Simulation summary

| crystal | space group | method | magnetic moment [μB/atom] |
|---|---|---|---|
| KScVCl6 | P-31c | r2SCAN+U+rVV10 | 0.33 |
| Co$_{9}$LaSc$_{2}$ | R$\bar{3}$m, No. 166 | r2SCAN | 0.99 |
| Co<sub>2</sub>CeCs<sub>2</sub>O<sub>6</sub> | R-3m, No. 166 | r2SCAN+U | 0.00 |
| Co2PaUO8 | I-4m2 | r2SCAN+U | 0.08 |
| HgTe$_{4}$V$_{2}$ | C2/m, No. 12 | r2SCAN+rVV10 | 0.00 |
| AmBa$_{2}$Cu$_{2}$O$_{7}$Tl | Pmm2, No. 25 | r2SCAN | 0.00 |
| Ga$_{2}$NSr$_{6}$ | P2$_{1}$/c, No. 14 | r2SCAN | 0.00 |
| AlHf$_{3}$V$_{8}$ | R3m, No. 160 | r2SCAN | 0.07 |
| AuCl$_{6}$Cs$_{2}$Mn | I4/mmm, No. 139 | r2SCAN+U+rVV10 | 0.40 |
| Co$_{4}$FeZn | Cmmm, No. 65 | r2SCAN | 1.68 |
| B$_{2}$FeRu$_{5}$Y$_{2}$ | P4/mbm, No. 127 | r2SCAN | 0.00 |
| Cs3Tl2PuO6 | C2/m | r2SCAN+U | 0.00 |
| SrLaVO4 | I4mm | r2SCAN+U | 0.00 |
| NpO$_{8}$P$_{2}$Rb | C2/m, No. 12 | r2SCAN+U | 0.17 |
| Bi$_{2}$CuO$_{6}$Ru | P2$_{1}$/c, No. 14 | r2SCAN+U | 0.00 |
| Na3Mn(BO3)(PO4) | P21/m | r2SCAN+U | 0.00 |